Simulation summary

Crystal & Space group & Method & Result \\
\hline
Sn$_{2}$SrSe$_{3}$ & Immm, #71 & PBEsol & shear modulus (Hill average) 24.25 GPa; Young's modulus (Hill average) 62.94 GPa; Poisson's ratio (Hill average) 0.297; longitudinal speed of sound in a polycrystal 3.877 km/s; transverse speed of sound in a polycrystal 2.081 km/s \\
ordered Ge$_{1.25}$Si$_{1.75}$C & Pm, #6 & revTPSS & density of states within about 0.4 eV of the Fermi level 0.088 states/eV per atom \\